Calculated properties

Si, vacancy-Se pair (VSi–SeSi), charge +1, spin 1/2, about Cs symmetry, nucleus: Se with 3 Si at 2.43 to 2.44 Å, part of the defect, 3.9 Å from the atom with the most spin by HSE06 (remark: rough, as it's sensitive to the k-mesh; the isotropic part lacks core polarization; in a test radical the isotropic part was over 25% off the all-electron value) => smallest-magnitude principal value of the ⁷⁷Se hyperfine tensor 15.2 MHz, principal Se-77 HFCC of intermediate magnitude 15.8 MHz, principal value of A(⁷⁷Se) with the largest magnitude 18.0 MHz